Simulation summary

La$_2$ScPd$_2$ (P4/mbm) / DFT-r2SCAN / unscreened intraband plasma energy: 2.75 eV / minimum unscreened ħω_p over polarizations: 2.47 eV / lowest bulk plasmon energy: 10.74 eV / Q$_{LSP}$ (−ε′/ε″) at 633 nm: 0.11 / solar energy absorption of an opaque layer: 42 % / light transmittance τ$_v$ of a 10 nm layer: 28 %
Ta3NbGa2B2 (P3m1) / DFT-r2SCAN / electron occupation of the 4p subshell per gallium atom: 2.2 / occupied Ga 4p band center relative to the Fermi level: -2.80 eV / electron occupation of the 2p subshell per boron atom: 2.5 / occupied B 2p band center relative to the Fermi level: -3.24 eV